Computed values

We ran DFT-PBEsol on nitratine (NaNO3) [R-3c] (+0.75% biaxial strain in the (0001) plane) and found that its static permittivity is 5. Experiment gives unstrained NaNO3 (R-3c) a static permittivity of 5.2 (293 K).
When ordered Ga$_{0.25}$In$_{0.75}$N [P-43m] is calculated with DFT-PBE, the density is 6.549 g/cm³, the mean distance to the nearest neighbour is 2.067 Å, the lattice constant a is 4.922 Å and the mean distance from the In site to its 4 nearest neighbours is 2.178 Å.
When platinum(IV) sulfide [P-3m1] (-0.8% strain applied along the [1-100] axis) is calculated with DFT (LDA), the lowest optical phonon at the zone centre (negative if imaginary) is 297.0 cm⁻¹.
We ran HSEsol on cubic PbZrO3 [Pm-3m] and found that its calculated smallest direct gap is 3.369 eV.
When Ti$_4$Cr$_2$Sr$_2$O$_{13}$ [C2/m] is calculated with DFT-r2SCAN, the net moment is 0.0 μB per atom.
When ZrSnCa$_2$O$_6$ [Fm-3m] (external pressure of 20 GPa) is calculated with DFT-PBEsol, the volume is 12 Å³ per atom.
We ran PBEsol0 on SnGeS2 [Pmn21] (at 2 GPa) and found that its calculated smallest direct gap is 2.269 eV.
When NiZnSb [F-43m] is calculated with DFT-PBEsol, the volume is 17 Å³ per atom.
We ran MACE-MPA-0 (machine-learned potential) on PbZrSr$_2$O$_6$ [P4/m] and found that its volume is 15 Å³ per atom.
When AlGaAu [F-43m] is calculated with DFT-PBE, the energy of formation is -0.3 eV per atom.
We ran DFT-HSE06 on manganese disulfide [Pa-3] (-1.5% strain applied along the [111] axis) and found that its net moment is 0.3 μB per atom.
We ran GFN1-xTB (tight binding) on WMoS4 [P-6m2] (+2.4% uniaxial strain along [11-20]) and found that its energy relative to the unstrained cell is 4.827 meV/atom and its uniaxial stress, positive in tension is 3.627 GPa.
We ran DFT-PBEsol on TiTaW [Imma] and found that its longest distance from Ta to its first shell of neighbours is 3.211 Å.
We ran DFT (LDA) on TaSiCSn [Pmm2] (external pressure of 20 GPa) and found that its density of states within about 0.2 eV of the Fermi level is 0.442 states/eV per atom.
We ran DFT-PBEsol on Ga$_2$BP$_3$ [Imm2] (external pressure of 5 GPa) and found that its volume is 16 Å³ per atom.
When NbTi$_2$HfN$_4$ [P2/m] (+0.75% shear, axes [100] and [010]) is calculated with PET-OMat-S (machine-learned potential), the energy relative to the unstrained cell is 0.232 meV/atom and the shear stress is 0.966 GPa.
We ran DFT-PBEsol on ordered Hf$_{0.4}$Ti$_{0.6}$N [I4/mmm] and found that its energy of formation is -1.9 eV per atom.
We ran r2SCAN+D3(BJ) on ZrSn2S6 [C2/m] (-1.5% biaxial strain in the (001) plane) and found that its longest distance from S to its first shell of neighbours is 2.591 Å and its strain normal to the (001) plane is 1.001 %.
We ran LAK on TiSiC$_2$ [P3m1] and found that its mean electron mass is 0.79 electron masses.
We ran PBE+U on Zn$_4$CoO$_5$ [P3m1] and found that its largest spin moment on one atom is 2.700 μB.
We ran SevenNet-0 (machine-learned potential) on ZnCuO$_2$ [P3m1] (+2.25% shear, axes [1-100] and [0001]) and found that its energy relative to the unstrained cell is 0.413 meV/atom and its shear stress is 0.494 GPa.
When CaZnO2 [P-4m2] (-0.75% biaxial strain in the (001) plane) is calculated with DFT-PBEsol, the lattice constant a is 3.791 Å, the lattice constant c is 3.618 Å, the density is 4.390 g/cm³, the mean distance to the nearest neighbour is 2.056 Å, the shortest distance from O to its first shell of neighbours is 1.997 Å and the longest distance from O to its first shell of neighbours is 2.232 Å.
When silver(I) selenide [Cmce] is calculated with DFT-r2SCAN, the density is 7.861 g/cm³, the mean distance to the nearest neighbour is 2.705 Å, the lattice constant a is 4.850 Å, the lattice constant b is 7.413 Å, the lattice constant c is 6.925 Å and the mean distance from the Se site to its 8 nearest neighbours is 2.796 Å. Experiment gives Ag2Se (P212121) a density of 8 g/cm³.
We ran DFT (LDA) on AlSc$_2$N$_3$ [Immm] (biaxial ε$_∥$ = -1.5%, (001) plane) and found that its volume is 10 Å³ per atom.